HSE06 run on Co₃Li₄OF₈ [Cm, no. 8], +2% biaxial strain in the (100) plane finished: maximum site-projected spin moment = 2.667 Bohr magnetons
PBE run on 4H-SiC, at 15 GPa finished: ΔV/V = -6.049 %
r2SCAN run on Mg2CdZn3O6 [Pmmm], +1.6% biaxial strain in the (001) plane finished: atomic volume = 10.5 Å³ per atom
r2SCAN run on PtZnSeTe [P4/mmm], +2.4% uniaxial strain along [110] finished: computed energy gap = 0.00 eV
WC run on HfTe2 [P-3m1] finished: mean density of states in a window of roughly ±0.2 eV centred on EF = 0.302 states/eV per atom, Fermi velocity averaged over the Fermi surface = 5.230 10⁵ m/s
PBEsol run on VTi₂TaSi₄ [Pmm2, no. 25], at 8 GPa finished: a-axis lattice constant = 3.431 Å, unit cell dimension b = 7.457 Å, lattice constant c = 4.244 Å, D_calc = 6.728 g/cc, mean NN distance = 2.524 Å, d_min(Si–first shell) = 2.511 Å
PET-OMat-S (machine-learned potential) run on BeLiAs [P4/nmm, no. 129], +2% uniaxial strain along [100], other dimensions held (remark: without LO-TO splitting) finished: highest phonon wavenumber at q = 0 (without LO–TO splitting) = 544 cm^-1
PBE run on Pt3PdGeSi3 [Pm], +1.5% biaxial strain in the (010) plane finished: computed energy gap = 0.00 eV
LDA run on Cd2STe [P3m1] finished: atomic volume = 28.8 Å³ per atom
HSE06@PBE run on Al₂InP₃ [Pmm2, no. 25], +3% uniaxial strain along [010], other dimensions held finished: computed energy gap = 2.09 eV
LDA run on GeSe [P6₃/mmc, no. 194] finished: mean density of states in a window of roughly ±0.2 eV centred on EF = 0.182 states/eV per atom, Fermi velocity averaged over the Fermi surface = 6.952 10⁵ m/s, energy relative to the R3m phase = 84.76 meV per atom
LDA run on SnTiS₃Se [P3m1, no. 156] finished: mean density of states in a window of roughly ±0.2 eV centred on EF = 0.407 states/eV per atom
HSE06 run on ScSbSeTe2 [P21/m] finished: computed minimum direct band gap = 1.560 eV
PBE run on hcp Ir [P63/mmc] finished: mean density of states in a window of roughly ±0.2 eV centred on EF = 1.230 states/eV per atom, Fermi velocity averaged over the Fermi surface = 5.165 10⁵ m/s
r2SCAN run on ordered In₀.₅Ga₀.₅Se₀.₂₅Te₀.₇₅ [Pmm2, no. 25] finished: E_f = -0.32 eV per atom
MACE-MPA-0+D3(BJ) (machine-learned potential) run on SnIn₂CdO₆ [P3̄m1, no. 164] finished: lowest optical phonon frequency at Γ (imaginary shown as negative) = 44.94 cm^-1